Computed values

Compound  Case  Method  Remark  Result
RuO(OH) adsorbed on Ru(10-15)  -  RPBE//rev-vdW-DF2  the same calculation in rev-vdW-DF2 missed its lab check  reaction energy of formation from solid ruthenium, gaseous H2O and gaseous H2 -0.17 eV
Al(N(CH3)2)(CH3) adsorbed on Mo(111)  -  optB88-vdW//rev-vdW-DF2  the same calculation in rev-vdW-DF2 missed its lab check  formation energy (reference phases: Al(s), CH4(g), NH3(g), H2(g)) -0.81 eV
cyclo[CCCHCHCCHCHCH] adsorbed on Rh(111)  -  rev-vdW-DF2  this method missed its lab check  ΔE_form (ref. CH4(g) and H2(g)) 7.96 eV
a-InGaZnO4 with interstitial F  site of a twofold-coordinated fluoride anion at charge -1, F–Ga and F–Zn distances of 1.91 and 2.09 Å respectively, Fermi energy at the conduction band edge, with respect to ½F2  HISS  a learned potential made the glass; not checked against measurements; one site in one model  energy of formation for charge state -1 -3.92 eV